Crystal & Space group & Functional & Remark & Shortest Ni nearest-neighbour distance [Å] & Maximum first-shell Ni–neighbour separation r_max [Å] \\
\hline
NiWO4 & P2/c & DFT-HSE06 & not the ground state & 2.051 & 2.097 \\
ZnNiNa₂O₄ & P2/m & DFT-r2SCAN & - & 1.911 & 1.926 \\
NiCuAg3 & Cm & DFT-r2SCAN & - & 2.671 & 2.831 \\